Calculated properties

monoclinic Ga2Ba3Si4 (#12) / HISS / density of states within about 0.4 eV of the Fermi energy: 0.345 states/eV per atom